Calculated properties

SiBr3 (hexabromodisilane) (No. 148), constrained to the SiI3 lattice | mTASK (remark: doubtful) | mean electron mass: 3.51 m_e
CsNa4Cl5 (Immm) | r2SCAN+rVV10 | mean electron mass: 0.43 m_e
RbCl (R3m) | HSE | mean electron mass: 0.44 m_e; vs lab value: RbCl (Fm-3m): electron mass 1 m_e (polaron mass, low magnetic field, approximate, cyclotron resonance)
GaAlSe2 (No. 187) | r2SCAN+rVV10 | mean electron mass: 0.57 m_e
Cs2CdSi (No. 63) | r²SCAN | mean electron mass: 0.36 m_e
C9H6CrO3 ((benzene)tricarbonylchromium) (No. 11), under 1 GPa pressure | DFT-LDA | mean electron mass: 2.75 m_e
Sr2AuBiO6 (No. 12) | HSE (remark: doubtful) | mean electron mass: 0.61 m_e
HgZn4Te5 (R3m), +1% uniaxial strain along [0001] | GGA-PBEsol | mean electron mass: 0.05 m_e
TlNO2 (P3121), +2.4% biaxial strain in the (0001) plane, other dimensions held | r²SCAN | mean electron mass: 1.16 m_e
chalcopyrite copper aluminum sulfide, +1% biaxial strain parallel to (001) | GGA-PBEsol | mean electron mass: 0.20 m_e; vs lab value: unstrained CuAlS2 (I-42d): electron mass 0.12 m_e (single crystal, exciton reflectivity analysis)
GaVO4 (Pnc2), on the lattice of GaNbO4 | mBEEF (remark: doubtful) | mean electron mass: 1.93 m_e
Cs2LiNF6 (Fm-3m) | HSE | mean electron mass: 1.63 m_e